Computed values

gaseous V(OiPr), name: isopropoxovanadium / ωB97X-D3(BJ) / Hirshfeld charge on the V atom: 0.24 e / Hirshfeld charge on the isopropoxo ligand: -0.24 e / Hirshfeld spin population on the V atom: 3.93 / Hirshfeld spin population on the isopropoxo ligand: 0.07